DFT results

We ran DFT-r2SCAN on H2TeZr (R3m) and found that its volume per atom is 14.2 Å³ per atom. When Br2Cl4K2Np (I4/mmm) is calculated with r2SCAN+U, the volume per atom is 32.5 Å³ per atom.